DFT results

MACE-MPA-0 (machine-learned potential) run on InLa2Ge [Amm2] finished: volume = 29.8 Å³/atom